{"compound": "F4̄3m ZnTe(110)/F4̄3m GaSb(110) interface", "method": "r²SCAN+rVV10", "W_sep [J/m2]": 1.07, "d_min (film–substrate) [angstrom]": 2.60, "interface dipole barrier [eV]": 0.0345}
{"compound": "Pnma SrCaGe(001) on C2/c Nb2O5(100)", "method": "r²SCAN+rVV10 with HSE06 band edges", "E_v(film) - E_v(substrate) [eV]": 3.63, "E_c(film) - E_c(substrate) [eV]": 0.381}
{"compound": "Fm3̄m KBr(100)/I4/mmm Na₄OI₂(001) heterojunction", "method": "r²SCAN+rVV10 with HSE06 band edges", "E_v(film) - E_v(substrate) [eV]": -1.80, "E_c(film) - E_c(substrate) [eV]": -0.00410}
{"compound": "Fd3̄m TiW(111) [bcc (111)]/P3̄m1 CaZn₂P₂(0001) contact", "method": "r²SCAN+rVV10 with HSE06 band edges", "remark": "this method failed a lab check: a barrier's change between two metals on one substrate", "electron Schottky barrier [eV]": 1.00, "hole Schottky barrier [eV]": 0.496}
{"compound": "PdSn₅O₁₂", "space_group": "P2/m", "method": "r2SCAN", "shear modulus [GPa]": 95, "Young's modulus E [GPa]": 248}
{"compound": "Ge/Si0.75Ge0.25 on Si0.5Ge0.5(001)", "method": "HSE06 + SOC", "E_c(second layer) - E_c(first layer) [eV]": -0.476, "E_v(first layer) - E_v(second layer) [eV]": 0.665, "theoretical E_g(first layer) [eV]": 0.681, "theoretical E_g(second layer) [eV]": 0.869}
{"compound": "Fm3̄m Ar(111)/C2/m Zn₂V₂O₇(110) interface, lattice match 3", "method": "r²SCAN+rVV10", "W_sep [J/m2]": 0.138, "d_min (film–substrate) [angstrom]": 3.29, "interface dipole barrier [eV]": -0.117}
{"compound": "Be₂HfF₈", "space_group": "P4̄n2", "method": "r2SCAN", "ε_misfit on Ge(001) (best match with symmetry retained) [%]": 12.9, "MCIA on the germanium (001) substrate for mismatch up to 2% [Å²]": 193, "epitaxial strain on Ge(001) (best simple symmetry-preserving lattice match) [%]": 12.9, "lattice mismatch strain with Ge(001) at the best simple match [%]": 12.9}